We ran DD-PBE0 on HSE06 geometries on hafnium-site calcium neighboring hafnium-site titanium in baddeleyite-type HfO2 (charge -1, spin 1/2, about C1 symmetry, nucleus: Hf with 7 O at 1.98 to 2.30 Å, 2.18 Å from the atom with the most spin) (remark: this charge is never the stable one; the isotropic part lacks core polarization) and found that its isotropic component of the ¹⁷⁷Hf hyperfine tensor is -19.8 MHz and its ¹⁷⁷Hf anisotropic hyperfine parameter b (A∥ = a + 2b) is 0.70 MHz. We ran DFT (r2SCAN) on an H atom (of a hydroxyl; nearest O at 0.983 and 1.86 Å; its O has Ga at 1.88 Å (which has 4 O), In at 2.17 Å (5 O)) at an O vacancy holding two H (charge +2; as one H on metal and a hydroxyl; the missing O was bonded to 1 In and 2 Ga; nearest metals Ga at 1.9 Å, In at 1.9 Å, Ga at 3.1 Å, Ga at 3.2 Å and Ga at 3.6 Å) in amorphous In-Ga-Zn oxide (In:Ga:Zn = 2:3:1) (remark: such values missed their lab check, which had only other elements; a learned potential made the glass; includes a lasting rearrangement of the glass) and found that its ²H C_Q is 0.239 MHz and its quadrupolar asymmetry is 0.12. When a recoiling Sb atom in Sb2Te3 (tetradymite structure, bonded to 6 Te, 140-atom cell at 0 K, at r2SCAN+rVV10's lattice, kicked about 3° off [10-10], 42° from pointing at a bonded neighbour, on a line that passes 2.1 Å from the Te atom 2.4 Å ahead, one trajectory after a recoil of 9.95 eV) is calculated with r²SCAN molecular dynamics, the PE at 8.03 fs, referenced to the perfect lattice is 0.22 eV, the PE at 10.9 fs, referenced to the perfect lattice is 0.39 eV, the PE at 16.71 fs, referenced to the perfect lattice is 0.91 eV, the PE at 22.72 fs, referenced to the perfect lattice is 1.66 eV, the PE at 35.83 fs, referenced to the perfect lattice is 3.51 eV and the PE at 51.38 fs, referenced to the perfect lattice is 4.08 eV. We ran DFT (r2SCAN) on an In atom (bonded to 6 O; 3.91 Å from the defect) at an O vacancy (charge 0; the missing O was bonded to 3 In; nearest metals In at 1.8 Å, In at 1.9 Å, In at 2.4 Å, Zn at 3.0 Å and In at 3.8 Å) in a-InZnO (In:Zn = 5:1) (remark: not checked against measurements; a learned potential made the glass; with the core hole its sign may differ) and found that its In 1s binding energy shift in the initial-state approximation, relative to the In mean in the pristine film is -0.15 eV and its initial-state In 1s core-level binding energy shift relative to the same atom in the defect-free structure is -0.04 eV. When a Ga atom (bonded to 4 O; 3.19 Å from the defect) at interstitial H (charge -1; as a hydroxyl; nearest metals Ga at 2.4 Å, In at 2.7 Å, In at 2.8 Å, Ga at 2.8 Å and In at 3.0 Å) in a-InGaO (In:Ga = 2:1) is calculated with HSE06 on r²SCAN geometries (remark: such values missed their lab check; a learned potential made the glass; it may ionize in a larger cell; metals trap two of the electrons, and in HSE06 such forms are almost never as stable as charge +1), the C_Q(⁷¹Ga) is -22.3 MHz. When a freestanding 2.03-nm-diameter nanowire oriented along the [110] direction of Al3Sc (Pm-3m) (110 atoms per repeat, as Al82Sc28) is calculated with RPBE on rescaled r²SCAN geometries (remark: not checked against measurements), the energy per atom relative to the bulk crystal at 0 K (excess atoms referenced to Sc metal) is 0.266 eV per atom and the E_excess/A_nominal at 0 K (surplus atoms vs. metallic Sc) is 1.24 J m⁻². When aluminum-site cadmium in Ga3AlP4 (P-43m) (an ordered alloy) is calculated with r²SCAN with HSE06 band edges (remark: may be too deep; only probably shallow; this method missed its lab check), the acceptor ionization energy (-1/0) is 0.20 eV and the transition level ε(-1/0) measured down from the CBM is 2.09 eV. When the reactant complex of the gas-phase abstraction W(CH3)6 + CH3 → W(CH2)(CH3)5 + CH4 (doublet) is calculated with ωB97X-D3(BJ), the entropy change from the isolated reactants at 298 K and 1 bar is -100.9 J/(mol K), the sum of Hirshfeld charges on the atoms of the first reactant is -0.02 e and the net spin population on the first reactant fragment is 0.04. When the Σ51 (117)[1-10] symmetric tilt grain boundary in fcc Cu (pulled along its normal at 0 K with the lateral lattice held, 48-site bicrystal 2.5 Å across at its narrowest with boundaries 12 Å apart) is calculated with RPBE (remark: not checked against measurements), the change in ideal tensile strength relative to the perfect crystal pulled the same way in its primitive cell is -32.1 %. We ran G0W0@r²SCAN + r²SCAN relaxation energies on silicon-site tungsten in zircon-type HfSiO4 (remark: spin-orbit coupling matters here, and is left out; less sure for a partly filled d or f shell; an unsure finite-size correction; the host's gap may be too narrow; not converged with the cell's size; not checked against measurements) and found that its transition level ε(-4/-3) measured from the VBM is 6.69 eV. We ran r²SCAN+rVV10 on Pca2₁ Hf0.75Zr0.25O2 with 12.5% Sc on cation sites, compensated by vacancies on 3.12% of O sites (stress-free, one quasi-random Hf21Zr7Sc4O62 cell, single domain, axis 1 the long one and 3 along the polarization as counted from fluorite) (remark: not checked against measurements; functionals disagree widely) and found that its piezoelectric tensor element e33 is -0.55 C m⁻². We ran ωB97X-D3(BJ) on the transition state of the gas-phase ligand exchange RuCl4 + AlI3 → RuCl3I + AlClI2 (singlet path, step 2 of 2) and found that its distance between the Ru and Cl atoms whose bond is broken in the reaction is 3.66 Å, its ruthenium-chlorine bond order from Mayer analysis for the bond that the reaction breaks is 0.04, its distance between the Al and I atoms whose bond is broken in the reaction is 2.73 Å, its aluminum-iodine bond order from Mayer analysis for the bond that the reaction breaks is 0.50, its Ru–I distance (bond formed in the reaction) is 2.50 Å and its MBO of the Ru–I bond that forms in the reaction is 1.07. We ran DD-r²SCAN on oxygen-site fluorine neighboring gallium-site iron in β-Ga2O3 (C2/m) (in its lowest form at each charge) (remark: not checked against measurements) and found that its ΔV_rel (q = +1, EF = EV) is 3.1 Å³ and its relaxation volume of the defect with charge +1, electron chemical potential at the CBM is 10.3 Å³. We ran HSE06 on r²SCAN geometries on a Ga atom (bonded to 4 O; 2.35 Å from the defect) at an O vacancy (charge +2; the missing O was bonded to 1 In and 2 Ga; nearest metals Ga at 2.1 Å, In at 2.3 Å, Ga at 2.4 Å, Ga at 3.0 Å and In at 3.5 Å) in amorphous In-Ga oxide (In:Ga = 1:1) (remark: such values missed their lab check; a learned potential made the glass) and found that its C_Q(⁷¹Ga) is 13.4 MHz. We ran DFT (r2SCAN) on carbon-site oxygen neighboring a hydrogen interstitial defect in β-SiC (3C polytype, charge +1, C2v symmetry, atom: the defect's O, with 2 Si and 1 H as neighbours) and found that its on-site IFC along the stiffest principal axis (rest of the lattice fixed) is 31.2 eV/Å², its second-largest eigenvalue of the single-atom Hessian (all other atoms frozen) is 14.0 eV/Å² and its minimum principal value of the onsite force-constant tensor Φii (all other atoms clamped) is 6.20 eV/Å². When randomly placed Ir atoms on Mo sites in Mo (Im-3m) (12.0 per 100 lattice sites, atoms at rest, averaged over directions) is calculated with r²SCAN + Kubo-Greenwood on PBEsol geometries, the residual resistivity ρ0 is 40.2 uOhm cm and the residual resistivity per unit defect concentration is 3.4 μΩ cm per % of sites.